First-principles data

[MoO(NH2OH)(OH)3] in water, distorted square pyramidal, doublet, ligand bound by 1 O on N, protonated at amine N; ligand, in any protonation state: hydroxylamine by B3LYP-D4/C-PCM with no outer waters → O-H bond distance (most positive H) 0.970 Å, zero-point energy correction 227.7 kJ mol⁻¹, CN(Mo) 5
atomic hydrogen adsorbed as a layer on Ni/Si-terminated NiSi(111), 1.16 nm² cell by r²SCAN+rVV10//rev-vdW-DF2 (remark: not checked against measurements) → mean formation energy per adsorbate at 18.1 per nm², against H2(g) -0.12 eV
second transition state (TS2) in the mechanism by which H3PO4 cleaves the Ti–O bond of Ti(OH)2F-OTi(OH)3 (a cluster representing TiO2) in water, 3 further explicit waters, etchant at 1 mol/L, a path on which the metal first binds the new group; at this point: H transfer by B3LYP-D4/C-PCM → titanium–oxygen separation along the bond to the leaving group 1.988 Å, imag. freq. (abs. value) 576 cm^-1
TaCl5* + AlCl2* → TaCl4* + AlCl3* step on the (110) surface of Al3Ta with Al termination by harmonic transition-state theory on r²SCAN+rVV10//rev-vdW-DF2 (remark: the same calculation in rev-vdW-DF2 missed its lab check on barriers; the program warned about an electronic state) → 300 °C reverse rate constant per site at unit coverages, log10(k/s⁻¹) -0.3